According to r2SCAN, Be1 O1 [P42/mnm] (+1% biaxial strain parallel to (100)) has a mean electron mass of 0.57 electron masses.
At the r2SCAN level, O7 Si2 V1 Zr1 [C2] (FM state) shows a mean electron mass of 2.13 electron masses.
According to PBEsol, Cl4 F2 K2 S1 [I4/mmm] has a mean electron mass of 0.75 electron masses.
At the PBEsol level, ordered CaZr0.5Ti0.5O3 [P4/mmm] shows a mean electron mass of 0.65 electron masses.
At the HSE06+D3 level, C6H7NSe3 [P21/m] shows a mean electron mass of 1.53 electron masses.
At the LAK level, MgIn2ZrN4 [Pmm2] shows a mean electron mass of 0.17 electron masses.
At the TASK level, F4 O2 Os1 [P61] shows a mean electron mass of 4.68 electron masses.
According to TM, Cd1 Ge1 In2 P4 [I-42m] has a mean electron mass of 0.08 electron masses.
According to LDA, Br5 Hf1 I1 Tl2 [I4mm] has a mean electron mass of 1.04 electron masses.
At the LDA level, ordered Ga0.5Al0.5As [P-4m2] (+1.8% shear deformation between [100] and [001]) shows a mean electron mass of 0.07 electron masses.
According to LDA, Al1 In1 S6 Zn3 [R3] has a mean electron mass of 0.22 electron masses.
At the PBEsol level, K1 Mg1 O4 P1 [P21/c] shows a mean electron mass of 0.51 electron masses.
According to r2SCAN, Na1 O2 Y1 [R-3m] has a mean electron mass of 0.90 electron masses.
According to MS-B86bl, Ca2 S4 Si1 [P21/m] has a mean electron mass of 0.70 electron masses.
At the PBEsol level, Ca3NbN3 [Cmcm] shows a mean electron mass of 0.73 electron masses.
According to mBJ, ordered Sn0.625Ge0.375O [I4mm] (at the lattice parameters of Pb5Ge3O8) has a mean electron mass of 0.38 electron masses.
According to HSE12s, CaCu2S2 [P-3m1] has a mean electron mass of 0.23 electron masses.
According to HSE06, Co1 Cu1 H6 K2 [P-3m1] has a mean electron mass of 0.78 electron masses.
According to r2SCAN, AgCNS [C2/c] (+2.25% shear strain between [100] and [010]) has a mean electron mass of 0.69 electron masses.
At the PBEsol level, Mg2HgZnTe4 [Cm] shows a mean electron mass of 0.10 electron masses.
According to rVV10, C2H6Cd [P21/c] (+6.75% shear deformation between [010] and [100]) has a mean electron mass of 0.91 electron masses.
According to LDA, C2H4S2 [Pna21] (+0.75% shear strain between [010] and [100]) (remark: doubtful: the cell may not be fully relaxed) has a mean electron mass of 2.31 electron masses.
According to r2SCAN, Hf2 O8 Pb1 Zr1 [P-42m] has a mean electron mass of 0.91 electron masses.
According to r2SCAN-L, CdI2-type SiS2 [P-3m1] has a mean electron mass of 0.41 electron masses.
According to PBEsol, Al7 As3 P2 Sb2 [R3m] (remark: doubtful: the gap is so narrow that the bands may be inverted) has a mean electron mass of 0.33 electron masses.
At the GLLB-SC level, monoclinic Ba2BiTaO6 ([010] axis strained uniaxially by -3%) shows a mean electron mass of 0.58 electron masses.
At the PBEsol level, 2H-CuGaO2 [P63/mmc] (+1% uniaxial strain along [0001]) shows a mean electron mass of 0.45 electron masses.
At the r2SCAN level, Ba4Zr3TiO12 [P4/mmm] (at 8 GPa) shows a mean electron mass of 0.75 electron masses.
At the rev-vdW-DF2 level, SiCl3 [R-3] (remark: doubtful) shows a mean electron mass of 1.48 electron masses.
At the rVV10 level, C10H24P2O4 [C2/m] ([001] axis strained uniaxially by -1%) shows a mean electron mass of 2.07 electron masses.
At the rSCAN level, As2 O6 Pb1 [P-31m] (at the lattice parameters of PbV2O6) shows a mean electron mass of 0.38 electron masses.
According to HSE06, Li2 Na1 Rh3 S6 [R-3] ([0001] axis strained uniaxially by -0.8%) has a mean electron mass of 0.56 electron masses.